* NaO6Pb2Rh (space group R3, no. 146): r²SCAN position of the reflectivity dip 710 nm, R_min at the reflectivity dip 22 %
* La2P3Sc (space group P-3m1, no. 164): r²SCAN position of the reflectivity dip 500 nm, R_min at the reflectivity dip 34 %